Crystal & Symmetry & System & Method & Remark & κL (⊥ c, 300 K) [W/m-K] & Lattice thermal conductivity along the c axis at 300 K [W/m-K] \\
\hline
4H-carborundum & #186 & tungsten dopant on a silicon site, 4H, Si(k) site, q = +2, defect concentration 1×10²⁰ cm⁻³, free-carrier scattering neglected & r2SCAN + T-matrix and Boltzmann transport & this method missed its lab check on dopants that give free carriers; the defect's scattering is probably a little low & 131 & 115 \\